First-principles data

orthorhombic GaZnPdIr2FeTi2 (space group I212121, No. 24), uniaxial strain ε = -2.4% along [100] / r²SCAN / average DOS within approximately ±0.4 eV of the Fermi level: 0.392 states/eV per atom / spin polarisation near the Fermi level: -17.55 % / highest spin moment of any atom: 1.450 μB / E_strained − E_unstrained: 5.505 meV per atom / uniaxial stress (+ tensile, − compressive): -5.120 GPa
BaZn2Bi2 (space group I4/mmm), +0.5% uniaxial strain along [110] / BEEF-vdW (remark: doubtful: the k-mesh, or the interpolation on it, may be too coarse) / E_strained − E_unstrained: 0.052 meV per atom / uniaxial stress (+ tensile, − compressive): 0.085 GPa
triclinic C6H16Al2Cl4N2 (space group P-1, No. 2), at 1.5 gigapascals / DSH / theoretical band gap E_g: 9.15 eV
monoclinic Ga2AlCu3Te6 (space group Cm, No. 8), ordered Cm structure with 40% unlike-atom pairs / BEEF-vdW (remark: doubtful: it includes the strain energy of another functional's geometry) / formation energy per atom: -0.23 eV per atom
TaNbSe (space group P4mm), on the lattice of TaNbS / MS2 / average DOS within approximately ±0.2 eV of the Fermi level: 0.479 states/eV per atom
orthorhombic CuAg2F4 (space group Cmce, No. 64), (001) in-plane biaxial strain of +1% / SCAN / net spin moment: 0.14 μ_B/atom
cubic PdMnFe2 (space group Fm-3m, No. 225) / MS-PBEl / volume: 13.2 Å³ per atom
cubic manganese aluminum (MnAl) (space group Pm-3m, No. 221) / rSCAN / average DOS within approximately ±0.2 eV of the Fermi level: 0.523 states/eV per atom / mean magnitude of the group velocity on the Fermi surface: 5.550 10⁵ m/s / spin polarisation near the Fermi level: -37.39 % / highest spin moment of any atom: 3.181 μB [observed: MnAl (τ, P4/mmm): ordered moment 1.94 μB (for Mn)]